First-principles data

Compound & Case & Functional & Remark & Binding energy of the Mo 3d5/2 photoemission line (zero at the Fermi level, calibrated using one measured line) [eV] & Mo 3d5/2 CLS relative to the substrate component [eV] \\
\hline
O-covered Mo(110) (0.50 ML, threefold sites, 2×1) & surface Mo atom (bonded to O and 10 Mo, and to C of the adsorbate; 1.1 Å below the adsorbate-free surface's top heavy atom; one of 2 alike) beside reacted AlMe2Cl (split into CH3AlCl (on Mo and O) and CH3 (on Mo)), coverage 0.89 per nm² & PBEsol ΔSCF on r²SCAN+rVV10 geometries & its lab check passed, but had no case like this; other products may be lower & 227.96 & 0.06 \\